Computed values

HSE06 on r2SCAN geometries gives a Zn atom (bonded to 3 O and 1 H; to 4 O without the defect; 1.74 Å from the defect) at an O vacancy holding one H (charge -1; as H on metal; the missing O was bonded to 1 Ga and 2 Zn; nearest metals Ga at 1.9 Å, Zn at 2.0 Å, Zn at 2.5 Å, Zn at 3.5 Å and Zn at 3.6 Å) in amorphous In-Ga-Zn-O (In:Ga:Zn = 1:1:4) (remark: such values missed their lab check; a learned potential made the glass; metals trap two of the electrons, and in HSE06 such forms are almost never as stable as charge +1; includes a lasting rearrangement of the glass) a nuclear quadrupole coupling constant C_Q of ⁶⁷Zn of 16.4 MHz.
HSE06 on r2SCAN geometries gives a Zn atom (bonded to 4 O; 3.94 Å from the defect) at an O vacancy holding one H (charge -1; as H on metal; the missing O was bonded to 2 In and 2 Zn; nearest metals Zn at 1.9 Å, In at 2.0 Å, In at 2.5 Å, Zn at 2.8 Å and In at 3.5 Å) in melt-quenched amorphous InGaZnO4 (quench rate 270 K/ps) (remark: such values missed their lab check; a learned potential made the glass; metals trap two of the electrons, and in HSE06 such forms are almost never as stable as charge +1; includes a lasting rearrangement of the glass) a nuclear quadrupole coupling constant C_Q of ⁶⁷Zn of 24.1 MHz.